Simulation summary

| Formula | Symmetry | Theory | Result |
|---|---|---|---|
| CaGeSeO6 | P312 | r2SCAN meta-GGA | single-axis rms displacement u_rms (Ca, 0 K) 0.048 Å; single-axis rms displacement u_rms (Ge, 0 K) 0.034 Å; single-axis rms displacement u_rms (Se, 0 K) 0.032 Å; single-axis rms displacement u_rms (O, 0 K) 0.052 Å |
| trigonal CN2O2Y2 | P-3m1 | r2SCAN meta-GGA | single-axis rms displacement u_rms (Y, 0 K) 0.035 Å; single-axis rms displacement u_rms (C, 0 K) 0.057 Å; single-axis rms displacement u_rms (O, 0 K) 0.053 Å; single-axis rms displacement u_rms (N, 0 K) 0.064 Å |
| monoclinic NiO10P2V2 | P21/c | r2SCAN+U | single-axis rms displacement u_rms (Ni, 0 K) 0.040 Å; single-axis rms displacement u_rms (V, 0 K) 0.037 Å; single-axis rms displacement u_rms (P, 0 K) 0.038 Å; single-axis rms displacement u_rms (O, 0 K) 0.057 Å |
| CeCu2In | Fm-3m | r2SCAN meta-GGA | single-axis rms displacement u_rms (Ce, 0 K) 0.035 Å; single-axis rms displacement u_rms (Cu, 0 K) 0.056 Å; single-axis rms displacement u_rms (In, 0 K) 0.039 Å |
| rhombohedral F6RbSb | R-3 | r2SCAN meta-GGA | single-axis rms displacement u_rms (Rb, 0 K) 0.056 Å; single-axis rms displacement u_rms (Sb, 0 K) 0.041 Å; single-axis rms displacement u_rms (F, 0 K) 0.075 Å |
| chalcopyrite BCuSe2 | - | r2SCAN meta-GGA | single-axis rms displacement u_rms (Cu, 0 K) 0.048 Å; single-axis rms displacement u_rms (B, 0 K) 0.059 Å; single-axis rms displacement u_rms (Se, 0 K) 0.037 Å |
| B2 MoW | Pm-3m | r2SCAN meta-GGA | single-axis rms displacement u_rms (W, 0 K) 0.026 Å; single-axis rms displacement u_rms (Mo, 0 K) 0.029 Å |
| tetragonal LaN2PaTe | I4mm | r2SCAN meta-GGA | single-axis rms displacement u_rms (La, 0 K) 0.032 Å; single-axis rms displacement u_rms (Pa, 0 K) 0.027 Å; single-axis rms displacement u_rms (N, 0 K) 0.055 Å; single-axis rms displacement u_rms (Te, 0 K) 0.041 Å |